Calculated properties

| Formula | Symmetry | Case | Method | Remark | Result |
|---|---|---|---|---|---|
| Si₅C₃Ge₂ | Imm2 | +3% biaxial strain in the (001) plane, other dimensions held | PBEsol | - | density of states within about 0.2 eV of the Fermi level 0.146 states/eV per atom; energy relative to the unstrained cell 21.93 meV/atom; mean in-plane stress, positive in tension 8.405 GPa |
| IrCu2Al3 | Fmm2 | on the lattice of CoCu2Al3 | LAK | - | density of states within about 0.2 eV of the Fermi level 0.320 states/eV per atom |
| LaIr5 | P6/mmm | - | r²SCAN | - | density of states within about 0.2 eV of the Fermi level 1.228 states/eV per atom |
| CoPdSi2 | P21 | -4.5% biaxial strain in the (001) plane, other dimensions held | PBE+rVV10L | - | density of states within about 0.2 eV of the Fermi level 0.366 states/eV per atom |
| Ba₂TiTaO₆ | P4/mmm | - | rSCAN | - | density of states within about 0.2 eV of the Fermi level 0.226 states/eV per atom |
| AlB₂ | P6/mmm | -4.5% biaxial strain in the (0001) plane | PBE | - | density of states within about 0.2 eV of the Fermi level 0.127 states/eV per atom; energy relative to the unstrained cell 77.40 meV/atom; mean in-plane stress, positive in tension -33.92 GPa |
| GaAlNP | Pmm2 | +2% biaxial strain in the (001) plane | AM05 | doubtful | density of states within about 0.2 eV of the Fermi level 0.022 states/eV per atom |
| Si₃CSn₂ | P3m1 | +1.5% biaxial strain in the (0001) plane | PBEsol | - | density of states within about 0.2 eV of the Fermi level 0.145 states/eV per atom; energy relative to the unstrained cell 4.444 meV/atom; mean in-plane stress, positive in tension 2.443 GPa |
| RuVO₄ | Cmmm | - | BLYP | - | density of states within about 0.2 eV of the Fermi level 0.569 states/eV per atom |
| β-V₂N | - | -0.5% uniaxial strain along [11-20] | revPBE | - | density of states within about 0.2 eV of the Fermi level 0.538 states/eV per atom |
| PbGe3 | C2/m | - | PBEsol | - | density of states within about 0.2 eV of the Fermi level 0.130 states/eV per atom |
| PbSiGe₂ | R3m | on the lattice of SnSiGe2 | PBE | - | density of states within about 0.2 eV of the Fermi level 0.141 states/eV per atom |
| NbRuCuAl | Pmmm | +1.6% biaxial strain in the (001) plane | PBEsol | - | density of states within about 0.2 eV of the Fermi level 0.535 states/eV per atom; mean Fermi velocity 4.888 10⁵ m/s; energy relative to the unstrained cell 8.386 meV/atom |
| NbSSe | - | two-dimensional crystal | WC | - | density of states within about 0.2 eV of the Fermi level 0.898 states/eV per atom |
| W₂N | P-31m | +2% biaxial strain in the (0001) plane | r²SCAN | - | density of states within about 0.2 eV of the Fermi level 0.440 states/eV per atom |
| NiAu | C2/m | -3% biaxial strain in the (100) plane | LDA | - | density of states within about 0.2 eV of the Fermi level 1.186 states/eV per atom; spin polarisation near the Fermi level -53.47 %; largest spin moment on one atom 0.302 μB |
| NiPt₃Si₄ | Pm | - | PBE | - | density of states within about 0.2 eV of the Fermi level 0.280 states/eV per atom |
| YSb₂ | P6/mmm | - | PBEsol | doubtful | density of states within about 0.2 eV of the Fermi level 0.755 states/eV per atom; mean Fermi velocity 5.922 10⁵ m/s |
| MnFe3 | P4/mmm | - | PBE | - | density of states within about 0.2 eV of the Fermi level 1.112 states/eV per atom; mean Fermi velocity 2.578 10⁵ m/s; spin polarisation near the Fermi level 49.12 %; largest spin moment on one atom 2.159 μB |
| PdNi₃Ge₂Si₂ | Pm | +2% biaxial strain in the (001) plane | PBE | - | density of states within about 0.2 eV of the Fermi level 0.318 states/eV per atom; energy relative to the unstrained cell 5.466 meV/atom; mean in-plane stress, positive in tension 3.299 GPa |
| ScTaB₂ | Pmn2₁ | +1.5% biaxial strain in the (010) plane, other dimensions held | LDA | - | density of states within about 0.2 eV of the Fermi level 0.534 states/eV per atom |
| VGeSi | F222 | - | PBE | - | density of states within about 0.2 eV of the Fermi level 0.602 states/eV per atom |
| IrNi₂Cu₂Al₅ | Cm | -1% biaxial strain in the (001) plane | PBE | - | density of states within about 0.2 eV of the Fermi level 0.365 states/eV per atom; energy relative to the unstrained cell 2.449 meV/atom; mean in-plane stress, positive in tension -2.787 GPa |
| Na3Zr3In2C2 | P-4m2 | - | r²SCAN | - | density of states within about 0.2 eV of the Fermi level 0.520 states/eV per atom |
| HfV4C2N3 | R3m | at 8 GPa | BLYP | - | density of states within about 0.2 eV of the Fermi level 0.605 states/eV per atom |
| AuBiSeTe | P3m1 | at 2 GPa | BLYP | - | density of states within about 0.2 eV of the Fermi level 0.217 states/eV per atom; mean Fermi velocity 3.173 10⁵ m/s |
| VZrSe₄ | P-6m2 | on the lattice of VReSe4 | rev-vdW-DF2 | - | density of states within about 0.2 eV of the Fermi level 0.430 states/eV per atom; spin polarisation near the Fermi level -17.49 %; largest spin moment on one atom 0.839 μB |
| ZrTi₃Si₂Ge₂ | Pm | - | LAK | - | density of states within about 0.2 eV of the Fermi level 0.270 states/eV per atom |
| SnSi₃C₂Ge₂ | P3m1 | - | r²SCAN | - | density of states within about 0.2 eV of the Fermi level 0.091 states/eV per atom |
| Ba₂NbTiO₆ | P4/mmm | +1% biaxial strain in the (110) plane | PBEsol | - | density of states within about 0.2 eV of the Fermi level 0.203 states/eV per atom; energy relative to the unstrained cell 2.644 meV/atom; mean in-plane stress, positive in tension 3.391 GPa |
| ScBN₂ | Cmm2 | - | LDA | - | density of states within about 0.2 eV of the Fermi level 0.237 states/eV per atom; mean Fermi velocity 3.251 10⁵ m/s |
| BaCu3O4 | Cmmm | - | PBEsol+SOC | - | density of states within about 0.2 eV of the Fermi level 0.373 states/eV per atom |